We ran PBEsol on HSE06 geometries on a substitutional germanium impurity at the aluminum site (Ge_Al) in α-Al2O3 (charge 0, spin 1/2, about C3 symmetry, nucleus: O with 3 Al at 1.84 to 1.96 Å and 1 Ge at 1.97 Å, 1.97 Å from the atom with the most spin, mean of 3 alike) (remark: this charge is never the stable one) and found that its ¹⁷O isotropic hyperfine coupling constant is -122 MHz, its ¹⁷O axial hyperfine parameter b with A∥ = a + 2b is -19.1 MHz, its CQ(¹⁷O) is 2.46 MHz and its N↑ − N↓ in the atom's Voronoi cell is 0.120 electrons.

We ran PBEsol on HSE06 geometries on N on O's site in monoclinic ZrO2 (P21/c) (charge +2, spin 1/2, on the O site with 3 Zr at a mean 2.09 Å, about C1 symmetry, nucleus: O with 3 Zr at 2.07 to 2.18 Å, 2.63 Å from the atom with the most spin) and found that its ¹⁷O isotropic hyperfine coupling constant is -3.66 MHz, its ¹⁷O axial hyperfine parameter b with A∥ = a + 2b is -5.97 MHz and its N↑ − N↓ in the atom's Voronoi cell is 0.040 electrons.

We ran r²SCAN on HSE06 geometries on a substitutional aluminum impurity at the silicon site (Al_Si) in zircon-type HfSiO4 (charge 0, spin 1/2, about Cs symmetry, nucleus: O with 1 Si at 1.63 Å and 2 Hf at 2.12 to 2.27 Å, 2.8 Å from the atom with the most spin, mean of 2 alike) (remark: a lower, rearranged state exists; in a test radical the isotropic part was over 25% off the all-electron value) and found that its ¹⁷O isotropic hyperfine coupling constant is -4.11 MHz and its ¹⁷O axial hyperfine parameter b with A∥ = a + 2b is -4.84 MHz.

We ran r²SCAN on HSE06 geometries on a substitutional nitrogen impurity at the oxygen site next to an oxygen monovacancy (N_O–V_O) in rutile SnO2 (P42/mnm, tetragonal) (charge +2, spin 1/2, about C2v symmetry, nucleus: O with 3 Sn at 2.04 to 2.11 Å, 2.85 Å from the atom with the most spin, mean of 4 alike) (remark: in a test radical the isotropic part was over 25% off the all-electron value) and found that its ¹⁷O isotropic hyperfine coupling constant is -2.01 MHz and its ¹⁷O axial hyperfine parameter b with A∥ = a + 2b is -3.97 MHz.